DFT results

Q: What does r2SCAN+D3(BJ) give for ScHO₂ (P2₁/m)?
A: The minimum distance from Sc to any other atom is 2.103 angstrom.